DFT results

Within LDA+SOC, B2 InPd (+0.75% uniaxial strain along [111]) (remark: without LO-TO splitting) is found to have a highest phonon wavenumber at q = 0 (without LO–TO splitting) of 153 cm⁻¹.
Within MACE-MPA-0 (machine-learned potential), Pd$_{2}$ZrYSb$_{2}$ (P$\bar{3}$m1) (remark: without LO-TO splitting) is found to have a highest phonon wavenumber at q = 0 (without LO–TO splitting) of 186 cm⁻¹.
Within vdW-DF3-opt1, InCsTe$_{2}$ (I$\bar{4}$m2) (remark: without LO-TO splitting) is found to have a highest phonon wavenumber at q = 0 (without LO–TO splitting) of 182 cm⁻¹.
Within PET-OMat-S (machine-learned potential), MgHg2Se2Te (Imm2) (remark: without LO-TO splitting) is found to have a highest phonon wavenumber at q = 0 (without LO–TO splitting) of 265 cm⁻¹.
Within r2SCAN, Al2SeSTe (Cc) (remark: without LO-TO splitting) is found to have a highest phonon wavenumber at q = 0 (without LO–TO splitting) of 459 cm⁻¹.
TiSc$_{4}$O$_{8}$ (C2/m) (-1.5% biaxial strain in the (010) plane) was studied in PBEsol (remark: without LO-TO splitting), where its highest phonon wavenumber at q = 0 (without LO–TO splitting) equals 712 cm⁻¹.
BaLi$_{2}$Te$_{2}$ (P$\bar{3}$m1) was studied in PBEsol (remark: without LO-TO splitting), where its highest phonon wavenumber at q = 0 (without LO–TO splitting) equals 313 cm⁻¹.
Within B3LYP, Mg$_{2}$HgBeS$_{4}$ (R3m) (remark: without LO-TO splitting) is found to have a highest phonon wavenumber at q = 0 (without LO–TO splitting) of 595 cm⁻¹.
Within r2SCAN, Zn$_{2}$Pt$_{2}$LaMg (P$\bar{3}$m1) (remark: without LO-TO splitting) is found to have a highest phonon wavenumber at q = 0 (without LO–TO splitting) of 249 cm⁻¹.
Cu$_{3}$Ir$_{4}$ (R3) was studied in PBEsol (remark: without LO-TO splitting), where its highest phonon wavenumber at q = 0 (without LO–TO splitting) equals 225 cm⁻¹.
Within HSE06, ordered ZnZr$_{0.5}$Ti$_{0.5}$ (P4mm) (remark: without LO-TO splitting) is found to have a highest phonon wavenumber at q = 0 (without LO–TO splitting) of 260 cm⁻¹.
Within GFN1-xTB (tight binding), B$_{2}$PAs (Pmc2$_{1}$) (+1.2% biaxial strain in the (001) plane) (remark: without LO-TO splitting) is found to have a highest phonon wavenumber at q = 0 (without LO–TO splitting) of 735 cm⁻¹.
InKS$_{2}$ (I$\bar{4}$m2) was studied in PBEsol (remark: without LO-TO splitting), where its highest phonon wavenumber at q = 0 (without LO–TO splitting) equals 297 cm⁻¹.
Within PBEsol, KBrCl$_{2}$ (P6$_{3}$/mmc) (remark: without LO-TO splitting) is found to have a highest phonon wavenumber at q = 0 (without LO–TO splitting) of 308 cm⁻¹.
In$_{2}$ZnTi (P4/mmm) (on the lattice of ScZnIn2) was studied in HSE06 (remark: doubtful: differences from other cells or methods may come from unequal k-meshes, smearings or other settings; without LO-TO splitting), where its highest phonon wavenumber at q = 0 (without LO–TO splitting) equals 190 cm⁻¹.
WC-type ZrS (+2% biaxial strain in the (10-10) plane, other dimensions held) was studied in HISS (remark: without LO-TO splitting), where its highest phonon wavenumber at q = 0 (without LO–TO splitting) equals 322 cm⁻¹.